First-principles data

At the HSE06 level, Ni on Hf's site in monoclinic HfO2 in P21/c (charge +1, spin 1/2, about C1 symmetry, nucleus: O with 1 Ni at 1.85 Å and 2 Hf at 2.10 to 2.14 Å, 2.55 Å from the atom with the most spin) (remark: a lower, rearranged state exists; the ground state is unsure) shows a ¹⁷O A-tensor eigenvalue of smallest magnitude of -0.57 MHz, an oxygen-17 hyperfine interaction tensor eigenvalue with the middle absolute value of -1.54 MHz, a largest-magnitude principal value of the ¹⁷O hyperfine tensor of -23.0 MHz and an A_iso^core(¹⁷O) of 5.50 MHz.
At the HSE06 level, Pt on Si's site in α-quartz SiO2 in P3221 (charge 0, spin 1, about C2 symmetry, nucleus: O with 1 Si at 1.63 Å and 1 Pt at 1.89 Å, 1.89 Å from the atom with the most spin, mean of 2 alike) shows a ¹⁷O A-tensor eigenvalue of smallest magnitude of 7.73 MHz, an oxygen-17 hyperfine interaction tensor eigenvalue with the middle absolute value of 12.0 MHz, a largest-magnitude principal value of the ¹⁷O hyperfine tensor of -46.4 MHz and an A_iso^core(¹⁷O) of 16.0 MHz.